Simulation summary

1. CsNaPH (P3m1), (11-20) surface, 20.3 Å film: DFT-PBEsol E_vac − E_CBM 2.0 eV
2. O6 Ti1 Zr2 (P4_2/mnm, #136), (100) surface, 9.5 Å thick film: DFT-HSE06 E_vac − E_CBM 3.9 eV
3. In1 P1 (P4_2/mnm, #136), (100) surface, 7.2 Å thick film: DFT-r2SCAN E_vac − E_CBM 3.9 eV [measured: In1 P1 (F-43m): electron affinity 4.3 eV ((100) face, cleaned and annealed surface, UV photoemission)]
4. Be3N2 (P63/mmc), (10-10) surface, 4.9 Å film: DFT (LDA) E_vac − E_CBM 1.6 eV
5. Ac1 Cs1 S2 (R3m, #160), (11-20) surface, 8.8 Å thick film: r2SCAN+rVV10 E_vac − E_CBM 1.4 eV
6. Bi1 Ga1 O3 (Pcca, #54), (001) surface, 5.0 Å thick film: HISS E_vac − E_CBM 2.2 eV
7. HfZrTi2S8 (C2/m), sheet, 1 layer: TASK E_vac − E_CBM 5.4 eV
8. In2 S2 Se1 (C2/c, #15), (001) surface, 8.9 Å thick film: DFT-HSE06 E_vac − E_CBM 4.4 eV
9. Br6 Ge1 Mn2 (C2/m, #12), two-dimensional structure, layer number N = 1: rMS-RPBEl E_vac − E_CBM 3.5 eV
10. S6 Sn2 Zr1 (P-31m, #162), two-dimensional structure, N = 2 layers: HISS+SOC E_vac − E_CBM 5.7 eV
11. Ge1 Te1 (P3m1, #156), two-dimensional structure, N = 2 layers: DFT-r2SCAN (remark: doubtful) E_vac − E_CBM 4.0 eV [measured: Ge1 Te1 (R3m): electron affinity 4.2 eV (2e+20 carriers per cm³, from Al-Al2O3-Ge1 Te1 junction, tunnelling)]
12. SiTe (C2), sheet, 2 layers: MS1 E_vac − E_CBM 3.4 eV
13. Cl2 H1 La1 (R3m, #160), two-dimensional structure, N = 2 layers: r2SCAN+D3(BJ)-ATM+SOC E_vac − E_CBM 3.2 eV
14. Cu1 K2 O2, (110)-oriented film, about 11 Å thick, orientation given in the ordered crystal's axes, with mercury in place of the outermost copper: DFT-HSE06 (remark: doubtful) E_vac − E_CBM 2.9 eV
15. InGa2BAs4 (Cm), (010) surface, 9.8 Å film: DFT-r2SCAN E_vac − E_CBM 4.2 eV
16. H4 Pd1 Rb2 (I4/mmm, #139), (100) surface, 6.0 Å thick film: SOGGA E_vac − E_CBM 1.5 eV
17. Cd5SSe4 (I-4), (100) surface, 4.8 Å film: DFT-PBEsol E_vac − E_CBM 4.4 eV
18. YTaN2O (Pnma), (110) surface, 9.2 Å film: DFT-r2SCAN E_vac − E_CBM 3.3 eV
19. Se2 Ti1 (Fd-3m, #227), (001) surface, 5.0 Å thick film: DFT-HSE06 E_vac − E_CBM 4.8 eV
20. CsSrSbBr6 (P312), (11-20) surface, 3.8 Å film: DFT (LDA) (remark: doubtful: the cells may differ in a second way, such as a distortion that only some of them made, so their differences needn't come from the stated change) E_vac − E_CBM 4.2 eV
21. HgSe (Pmn21), (100) surface, 3.9 Å film: DFT-HSE06 E_vac − E_CBM 3.8 eV
22. B1 Bi1 S4 Sr1 (C2/m, #12), (110) surface, 11.2 Å thick film: HSE12 E_vac − E_CBM 3.1 eV
23. stannite-type CuZn2InS4, (100) surface, 10.8 Å thick film: HISS E_vac − E_CBM 3.2 eV
24. Ga3NAsSb (Cm), (010) surface, 3.8 Å film: DFT-PBEsol E_vac − E_CBM 3.7 eV
25. F1 Nb1 O3 Rb2 (I4mm, #107), (100) surface, 10.0 Å thick film: r2SCAN+D3(BJ) E_vac − E_CBM 3.0 eV
26. Au1 K1 Se1 (Cmcm, #63), (100) surface, 9.7 Å thick film: DFT-HSE06 E_vac − E_CBM 2.3 eV
27. Ga2 Te5 (Cmc2_1, #36), two-dimensional structure, layer number N = 1: HLE16 E_vac − E_CBM 4.9 eV
28. As1 Ca2 I1 (R-3m, #166), (11-20) surface, 6.5 Å thick film: DFT-HSE06 E_vac − E_CBM 2.7 eV
29. Al1 As1 In1 Sb1 (Pmn2_1, #31), (110) surface, 11.2 Å thick film: SCAN E_vac − E_CBM 3.9 eV
30. Ga1 La2 N3 (C2/c, #15), (001) surface, 11.9 Å thick film: HISS E_vac − E_CBM 1.8 eV
31. Cd1 Ga1 N1 O1 (Pca2_1, #29), (010) surface, 13.8 Å thick film: DFT-r2SCAN E_vac − E_CBM 4.0 eV
32. Ge1 Pt1 S1 (Pca2_1, #29), (100) surface, 11.7 Å thick film: DFT-HSE06 E_vac − E_CBM 4.8 eV